* K₂PdBr₆ (Fm-3m, No. 225): r2SCAN+rVV10 Vzz(Br) 54.28 10²¹ V/m², field-gradient asymmetry (Vxx − Vyy)/Vzz at the Br nucleus 0.00, nuclear quadrupole resonance frequency of ⁷⁹Br 202.6 MHz, CQ(⁷⁹Br) 405.19 MHz
* cubic K2PtBr6 (Fm-3m): r2SCAN Vzz(Br) 55.90 10²¹ V/m², field-gradient asymmetry (Vxx − Vyy)/Vzz at the Br nucleus 0.00, nuclear quadrupole resonance frequency of ⁷⁹Br 208.6 MHz, CQ(⁷⁹Br) 417.3 MHz
* Se₂Br₂ (Pbcn, No. 60): r2SCAN+rVV10 Vzz(Br) 70.83 10²¹ V/m², field-gradient asymmetry (Vxx − Vyy)/Vzz at the Br nucleus 0.04, nuclear quadrupole resonance frequency of ⁷⁹Br 264.4 MHz, CQ(⁷⁹Br) 528.7 MHz
* GeBrF₅ (C2/c, No. 15): r2SCAN+rVV10 Vzz(Br) 177.89 10²¹ V/m², field-gradient asymmetry (Vxx − Vyy)/Vzz at the Br nucleus 0.01, nuclear quadrupole resonance frequency of ⁷⁹Br 663.92 MHz, CQ(⁷⁹Br) 1327.8 MHz
* SeBr₂ (Pbcn, No. 60): r2SCAN+rVV10 Vzz(Br) 61.48 10²¹ V/m², field-gradient asymmetry (Vxx − Vyy)/Vzz at the Br nucleus 0.32, nuclear quadrupole resonance frequency of ⁷⁹Br 233.3 MHz, CQ(⁷⁹Br) 458.9 MHz
* BaPdBr6 (R-3): r2SCAN Vzz(Br) 53.54 10²¹ V/m², field-gradient asymmetry (Vxx − Vyy)/Vzz at the Br nucleus 0.22, nuclear quadrupole resonance frequency of ⁷⁹Br 201.4 MHz, CQ(⁷⁹Br) 399.6 MHz
* vacancy-ordered double perovskite Rb₂PdBr₆: r2SCAN+rVV10 Vzz(Br) 55.15 10²¹ V/m², field-gradient asymmetry (Vxx − Vyy)/Vzz at the Br nucleus 0.00, nuclear quadrupole resonance frequency of ⁷⁹Br 205.81 MHz, CQ(⁷⁹Br) 411.63 MHz
* Se₆Br₂ (C2, No. 5): r2SCAN+rVV10 Vzz(Br) 73.30 10²¹ V/m², field-gradient asymmetry (Vxx − Vyy)/Vzz at the Br nucleus 0.18, nuclear quadrupole resonance frequency of ⁷⁹Br 275.0 MHz, CQ(⁷⁹Br) 547.1 MHz
* Bi₂BrF₇ (Imm2, No. 44): r2SCAN+rVV10 Vzz(Br) 165.53 10²¹ V/m², field-gradient asymmetry (Vxx − Vyy)/Vzz at the Br nucleus 0.03, nuclear quadrupole resonance frequency of ⁷⁹Br 617.9 MHz, CQ(⁷⁹Br) 1235.6 MHz
* Na2PdBr6 (P-31m): r2SCAN Vzz(Br) 59.77 10²¹ V/m², field-gradient asymmetry (Vxx − Vyy)/Vzz at the Br nucleus 0.17, nuclear quadrupole resonance frequency of ⁷⁹Br 224.1 MHz, CQ(⁷⁹Br) 446.1 MHz
* CuAlBr4 (P-42c): r2SCAN+rVV10 Vzz(Br) 25.57 10²¹ V/m², field-gradient asymmetry (Vxx − Vyy)/Vzz at the Br nucleus 0.81, nuclear quadrupole resonance frequency of ⁷⁹Br 105.5 MHz, CQ(⁷⁹Br) 190.9 MHz
* AuBr₂Cl (I4/mcm, No. 140): r2SCAN+rVV10 Vzz(Br) 74.33 10²¹ V/m², field-gradient asymmetry (Vxx − Vyy)/Vzz at the Br nucleus 0.13, nuclear quadrupole resonance frequency of ⁷⁹Br 278.2 MHz, CQ(⁷⁹Br) 554.8 MHz